Simulation summary

a search for other structures (r2SCAN+rVV10, from learned potentials' guesses) run on ZnAu₂SiS₄ (P-42c, no. 112) finished: energy of the lowest-lying other polymorph found by crystal structure prediction with respect to the given structure = -88 meV atom⁻¹
a search for other structures (r2SCAN+rVV10, from learned potentials' guesses) run on CsPt6Te2 (P4/mmm) finished: energy of the lowest-lying other polymorph found by crystal structure prediction with respect to the given structure = -57 meV atom⁻¹